Computed values

Formula  Space group  Case  Functional  Remark  Result
Sn8GePb7  P-4  -1.6% biaxial strain in the (110) plane  PBEsol  -  calculated energy gap 0.0 eV
WAl3Sc3O12  R3, no. 146  -  CHGNet 0.3.0+D3(BJ) (machine-learned potential)  -  cell volume per atom 10 Å³/atom
dibromogermane (GeH2Br2)  C2/c, no. 15  -  LDA  doubtful  reciprocal of the direction-averaged inverse hole effective mass 1.565 m₀
Rh3IrCaSr  R3m, no. 160  +3% biaxial strain in the (11-20) plane  vdW-DF3-opt2  -  calculated energy gap 0.0 eV
Bi2GaZr3Hf3  P-62m, no. 189  -  r2SCAN  -  cell volume per atom 22 Å³/atom
Al8Cu3NiRu4  Amm2, no. 38  -  PBEsol  -  cell volume per atom 13 Å³/atom
Sc3Zr3MnSb2  P-62m  at 2 GPa  vdW-DF2  doubtful: the result may owe much to the strain of another method's geometry  maximum spin magnetic moment on a single atom 0.000 Bohr magnetons
Pd5Pt2Fe3  P4/mmm, no. 123  -  r2SCAN  -  spin polarization P close to the Fermi level -48.00 %; maximum spin magnetic moment on a single atom 3.270 Bohr magnetons